Simulation summary

| compound | case | functional | remark | Gibbs energy of the reactant complex relative to the separated reactants (25 °C) [kJ/mol] | Gibbs energy of the transition state relative to the separated reactants (Hf-N breaks, 25 °C) [kJ/mol] | Gibbs energy of the product complex relative to the separated reactants (25 °C) [kJ/mol] |
|---|---|---|---|---|---|---|
| aqueous-phase rupture of the Hf–N linkage in Hf(OH)3-NH2, a molecular model of surface-oxidised hafnium nitride, by water alone | 3 further explicit waters, in pure water, hydrolysis | ωB97M-V/C-PCM//B3LYP-D4 | this method missed its lab check; includes the metal's uptake of water; the metal may hold too few waters | -167.4 | -105.5 | -148.9 |